DFT results

tetragonal ordered Cd0.5Hg0.5S (space group P-4m2) | DFT (PBEsol) | total energy with respect to the R3m-ordered phase 0.219 meV atom⁻¹
C5SnN8 (space group I-4), at 9 GPa | PBE0@PBE | calculated direct band gap 3.065 eV